DFT results

Task: estimate the r²SCAN+rVV10 result for a hafnium dopant on a zirconium site (12-fold site) in Ni4Si4Zr3 (Immm, #71) (1 in 9).
Answer: ΔE_sub 0.07 eV

Q: What does DFT (r2SCAN) give for a silver dopant on a zinc site (next to 4 Al, 4 Ta and 4 Zn) in Al3Ta2Zn3 (Pmmm, #47) (1 in 12)?
A: The ΔE_sub is 0.34 eV.

Task: estimate the DFT-LDA result for Sn substituting for Si (site 2 of 4) in Ge3Si2 (Imm2) (1 in 20) (remark: doubtful: it includes the strain energy of another functional's geometry).
Answer: ΔE_sub 0.24 eV

Task: estimate the SevenNet-0 (machine-learned potential) result for a nitrogen dopant on an oxygen site (2-fold site) in YC3O6H3 (R3m, #160) (1 in 12).
Answer: ΔE_sub 3.55 eV

Q: What does DFT (r2SCAN) give for a gallium dopant on a germanium site in Cu2Sb-type manganese aluminum germanide (P4/nmm, #129) (1 in 8)?
A: The ΔE_sub is -0.01 eV.

Task: estimate the DFT (r2SCAN) result for a silver dopant on a platinum site (site 1 of 4) in La3Pt8Y (Cm, #8) (1 in 24).
Answer: ΔE_sub 1.60 eV

Task: estimate the MS0 result for an aluminum dopant on a silicon site in RuSi2Ta2 (C2/m, #12) (1 in 12) (remark: doubtful: it includes the strain energy of another functional's geometry).
Answer: ΔE_sub 0.60 eV

Q: What does optB86b-vdW give for a tantalum dopant on a zirconium site in Mg2N4TiZr (P2/m, #10) (1 in 4) (remark: doubtful: it includes the strain energy of another functional's geometry)?
A: The ΔE_sub is 0.61 eV.

Task: estimate the DFT (PBEsol) result for a cadmium dopant on a gold site in AuLiP2 (C2/m, #12) (1 in 12) (remark: doubtful).
Answer: ΔE_sub 0.48 eV

Task: estimate the r²SCAN+rVV10 result for an antimony dopant on a tellurium site (next to 4 Cd) in Cd3PbSe2Te2 (Cm, #8) (1 in 8).
Answer: ΔE_sub 1.56 eV

Task: estimate the hybrid DFT (HSE06) result for a manganese dopant on a niobium site (5-fold site) in gamma-N3Nb4 (I4/mmm, #139) (1 in 20) (remark: doubtful: it includes the strain energy of another functional's geometry).
Answer: ΔE_sub 1.36 eV

Task: estimate the DFT-LDA result for an oxygen dopant on a nitrogen site in As2Ga4NSb (I-42m, #121) (1 in 4) (remark: doubtful: it includes the strain energy of another functional's geometry).
Answer: ΔE_sub -1.48 eV

Q: What does PET-OMat-S (machine-learned potential) give for a vanadium dopant on a molybdenum site in molybdenum diphosphide (Cmc2_1, #36) (1 in 12)?
A: The ΔE_sub is -0.25 eV.

Task: estimate the DFT (PBEsol) result for Cd substituting for Ga in Sc3GaCN (P-3m1) (1 in 6).
Answer: ΔE_sub 0.48 eV

Q: What does r²SCAN+SOC give for a tellurium dopant on a bismuth site in BiFr3 (Fm-3m, #225) (1 in 8) (remark: doubtful: it includes the strain energy of another functional's geometry)?
A: The ΔE_sub is -1.06 eV.

Task: estimate the DFT-LDA result for a palladium dopant on a gold site in Au2Cu (I4/mmm, #139) (1 in 18) (remark: doubtful: it includes the strain energy of another functional's geometry).
Answer: ΔE_sub -0.42 eV

Task: estimate the PBEsol+D3 result for a carbon dopant on a phosphorus site in PSbSnZn (I2_12_12_1, #24) (1 in 8) (remark: doubtful: it includes the strain energy of another functional's geometry).
Answer: ΔE_sub 2.66 eV

Q: What does hybrid DFT (HSE06) give for a sulfur dopant on a selenium site in Al2HgSeTe3 (P1, #1) (1 in 5)?
A: The ΔE_sub is -0.15 eV.

Task: estimate the vdW-DF-cx result for a sodium dopant on a calcium site in AuCaSr2 (Cmcm, #63) (1 in 6).
Answer: ΔE_sub 0.34 eV

Q: What does DFT (PBEsol) give for a nitrogen dopant on an oxygen site in F5Fr2OV (I4mm, #107) (1 in 4)?
A: The ΔE_sub is 5.56 eV.

Task: estimate the DFT (PBEsol) result for Ga substituting for Cd (site 3 of 3) in CuCd6InO8 (P-42m) (1 in 12).
Answer: ΔE_sub -2.18 eV

Q: What does SevenNet-0 (machine-learned potential) give for an arsenic dopant on a tellurium site (site 2 of 3) in SeTe2Zn3 (Pmm2, #25) (1 in 8)?
A: The ΔE_sub is 0.85 eV.

Task: estimate the DFT (r2SCAN) result for Se substituting for Br (site 1 of 2) in Tl2ReBr6 (C2/m) (1 in 24) (remark: not the ground state; doubtful: it includes the strain energy of another functional's geometry).
Answer: ΔE_sub 1.46 eV

Q: What does PET-OMAD-S (machine-learned potential) give for a bromine dopant on a sulfur site in AgPt2S4 (I4_1/amd, #141) (1 in 16)?
A: The ΔE_sub is 1.00 eV.